1. InRuO3 in #62: r2SCAN+rVV10 largest atom-resolved magnetic moment 0.62 μB, saturation magnetisation μ_0M_s 0.21 T, absolute spin polarisation at the Fermi level 100 %, FM stabilisation energy against the most favourable competing order 10 meV per magnetic atom